Computed values

LiGeTaO$_5$ (P2$_1$/c, No. 14)
functional: r²SCAN
V$_{zz}$ at the Li nucleus: -0.087 ×10²¹ V/m²
Li quadrupolar asymmetry parameter η$_Q$: 0.14
Li quadrupolar coupling constant C$_Q$ (absolute value): 0.084 MHz
highest nuclear quadrupole resonance frequency of lithium: 0.042 MHz
V$_{zz}$ at the Ge nucleus: -3.19 ×10²¹ V/m²
Ge quadrupolar asymmetry parameter η$_Q$: 0.28

Rb2TlMn2F7 (I4/mmm)
functional: r2SCAN+U
V$_{zz}$ at the Rb nucleus: -1.70 ×10²¹ V/m²
Rb quadrupolar asymmetry parameter η$_Q$: 0.00
Rb quadrupolar coupling constant C$_Q$ (absolute value): 5.48 MHz
highest nuclear quadrupole resonance frequency of rubidium: 2.74 MHz
V$_{zz}$ at the Tl nucleus: 0.67 ×10²¹ V/m²
Tl quadrupolar asymmetry parameter η$_Q$: 0.00